DFT results

Formula, System, Functional, Remark, Result
gas-phase reaction Ta(NtBu)(NMe2)3 + H2O → Ta(NtBu)(NMe2)2(OH) + HNMe2, -, PBE0-D3(BJ), not checked against measurements; the reactants first form a complex; the barrier from the reactants' complex may be much higher, "enthalpy of activation at 298 K (one step, relative to separated reactants) -11.8 kJ mol⁻¹; S(TS) − ΣS(separated reactants) at 298 K and 1 bar, one step -155 J/(mol K)"
gas-phase reaction Hf(CH3O)3Cp + SiH3OH → Hf(OSiH3)(CH3O)3 + CpH, "second reactant: a molecular model of a lone silanol, in its smallest model; surface modeled: silica", PBE0-D3(BJ)//ωB97X-D3(BJ), not checked against measurements, activation enthalpy at 298 K relative to the separated reactants on the singlet surface 35.6 kJ mol⁻¹
gas-phase reaction Se(NEtMe)2 + H2O → Se(NEtMe)(OH) + HNEtMe, -, ωB97M-V//PBE0-D3(BJ), not checked against measurements; the barrier from the reactants' complex may be much higher, "enthalpy of activation at 298 K (one step, relative to separated reactants) 123.8 kJ mol⁻¹; Δ‡G (one step, 298 K, 1 bar, from separated reactants) 171 kJ mol⁻¹; Δ‡G (one step, 500 K, 1 bar, from separated reactants) 203 kJ mol⁻¹; Δ‡G (one step, 700 K, 1 bar, from separated reactants) 235 kJ mol⁻¹"
gas-phase addition MoO2(acac)2 + H2O → MoO(acac)2(OH)2, acac: acetylacetonate, PBE0-D3(BJ)//ωB97X-D3(BJ), not checked against measurements, activation enthalpy at 298 K relative to the separated reactants on the singlet surface 107.1 kJ mol⁻¹